Simulation summary

sapphire (Al$_2$O$_3$), defect pair of a C atom occupying an Al lattice site and a C atom occupying an Al lattice site (C$_{\mathrm{Al}}$–C$_{\mathrm{Al}}$), in its lowest form at each charge | HSEsol (remark: not checked against measurements) | lowest principal value of the elastic dipole (positive if it expands the crystal) (charge +2, Fermi level at the valence band top): -13.3 eV | middle principal value of the elastic dipole (positive if it expands the crystal) (charge +2, Fermi level at the valence band top): -6.2 eV | highest principal value of the elastic dipole (positive if it expands the crystal) (charge +2, Fermi level at the valence band top): 28.0 eV